First-principles data

crystal; symmetry; system; method; remark; result
BaAl2HfO6; P4/mmm; -; DFT (PBE); -; volume 10.7 Å³ per atom
KLaTi2O6; P4/mmm; +2.4% biaxial strain in the (001) plane, other dimensions held; DFT (PBEsol); without LO-TO splitting; top optical phonon 717 cm⁻¹
NbTiN2; P4/mmm; -; rev-vdW-DF2; -; bulk modulus 298 GPa
KNiPO4; Pna21; -; PBE+U; -; net moment 0.00 μB per atom
Ho3Co3Hg; Cmcm; -; DFT (PBE); -; volume 19.5 Å³ per atom
Pd8In3Sn; P-6m2; at 4 GPa; DFT (PBE); -; computed band gap 0.00 eV
RbAgAu6S4; Cm; -1% uniaxial strain along [010]; DFT (PBE); -; volume 27.8 Å³ per atom
ordered Ge0.25Si0.75; R3m; +2% biaxial strain in the (0001) plane; GFN1-xTB (tight binding); -; "energy relative to the unstrained cell 9.105 meV/atom; mean in-plane stress, positive in tension 3.113 GPa"